{"formula": "Au2CdLu2", "sg": "P4/mbm", "case": "spin polarisation off", "xc": "DFT (r2SCAN)", "heat of formation [eV per atom]": -0.78}
{"formula": "Fe2NiPt", "sg": "I-4m2", "xc": "DFT-PBE", "heat of formation [eV per atom]": -0.12}
{"formula": "FeO(SO4)", "sg": "P4/n", "xc": "r2SCAN+U", "heat of formation [eV per atom]": -1.27}
{"formula": "AlBiCaO4", "sg": "I4mm", "xc": "DFT (r2SCAN)", "heat of formation [eV per atom]": -2.53}
{"formula": "In2MgNa2S5", "sg": "R3m", "xc": "r2SCAN+rVV10", "heat of formation [eV per atom]": -1.21}
{"formula": "Bi2Hg3S2Cl8", "sg": "C2/m", "xc": "DFT-PBE", "heat of formation [eV per atom]": -0.76}
{"formula": "C2TiZr", "sg": "P63/mmc", "xc": "DFT (r2SCAN)", "heat of formation [eV per atom]": -0.84}
{"formula": "Eu3(PO4)2", "sg": "R-3m", "xc": "DFT (r2SCAN)", "heat of formation [eV per atom]": -3.09}